- Hf4AgCu (space group C2/m): MACE-MPA-0 (machine-learned potential) bulk modulus 127 GPa
- rubidium tantalum niobium oxide (Rb2TaNbO6) (space group Pmm2): SevenNet-l3i5 (machine-learned potential) bulk modulus 63 GPa